Task: estimate the HISS result for the N_O defect in a-In-Ga-Zn-O with a cation ratio of In:Ga:Zn = 4:1:1 (at an O site originally bonded to Ga at 2.07 Å, In at 2.18 Å, In at 2.19 Å, In at 2.20 Å, Fermi level at the conduction band minimum, against ½N2 and ½O2) (remark: a learned potential made the glass; not checked against measurements, and a related check on crystals missed; a single hole may be bound too weakly; one site in one model).
Answer: formation energy (charge 0) 5.10 eV